Task: estimate the DFT (r2SCAN) result for Hf2CoNi2Si4 in Imm2.
Answer: atomic volume 15.3 Å^3/atom

Q: What does DFT (PBEsol) give for SnGe3S4 in Pm?
A: The atomic volume is 20.7 Å^3/atom.